{"compound": "ZrO2:Y (monoclinic P21/c, 6.25 cat.% Y, compensating V_O at 1.56% of O sites, dopants sequentially filling adjacent cation planes ⊥ polar-phase c axis)", "system": "Zr30Y2O63 cell at its equilibrium lattice parameters", "method": "r2SCAN", "shortest pseudocubic lattice parameter [Å]": 5.181, "intermediate pseudocubic lattice constant [Å]": 5.231, "largest pseudocubic lattice parameter [Å]": 5.350}
{"compound": "tetragonal P42/nmc phase of HfO2 with 12.5% of its cations replaced by Al, one adjacent cation plane after another along the c axis of the polar phase, and 3.12% of its O atoms removed for charge neutrality", "system": "Hf28Al4O62 cell at its equilibrium lattice parameters", "method": "r2SCAN", "remark": "not checked against measurements; the tetragonal cell is distorted, and is tetragonal only on average", "shortest pseudocubic lattice parameter [Å]": 5.027, "intermediate pseudocubic lattice constant [Å]": 5.069, "largest pseudocubic lattice parameter [Å]": 5.212}